DFT results

With GGA-PBEsol, we obtain for trigonal SrAlSiH (space group P3m1, No. 156) (-2.25% biaxial strain in the (0001) plane) a V/N of 17.8 Å3/atom.